* MoC [P-6m2, #187], Ag diffusing by the vacancy mechanism, C-site substitutional–vacancy pair, vacancy also on the C site: optB86b-vdW on r²SCAN geometries (remark: not checked against measurements; an upper bound; activation energies built on it missed their lab check) barrier to migration parallel to the (001) plane 2.77 eV, upper limit on the migration energy for diffusion in all three dimensions 4.42 eV, E_saddle,max (solute hops) − E_min (solute–vacancy pair) 1.58 eV
* Mo₃Al [Pm-3n, #223], Au diffusing by the vacancy mechanism, Mo-site substitutional–vacancy pair, vacancy also on the Mo site: DFT (r2SCAN) (remark: not checked against measurements; an upper bound; activation energies built on it missed their lab check) diffusion barrier along [010] 3.68 eV, upper limit on the migration energy for diffusion in all three dimensions 4.12 eV, E_saddle,max (solute hops) − E_min (solute–vacancy pair) 2.51 eV
* Ta [Im-3m, #229], Hf diffusing by the vacancy mechanism, Ta-site substitutional–vacancy pair, vacancy also on the Ta site: PBEsol on r²SCAN geometries (remark: not checked against measurements) activation energy for migration in three dimensions 0.83 eV, E_saddle,max (solute hops) − E_min (solute–vacancy pair) 0.51 eV, vacancy–solute binding energy, positive for attraction 0.42 eV
* diffusion of the substitutional Pd–Ni-vacancy pair along the Σ3 (112)[1-10] STGB of CsCl-type NiAl: RPBE (remark: not checked against measurements; a lower path may exist) diffusion barrier along [1-10] 2.16 eV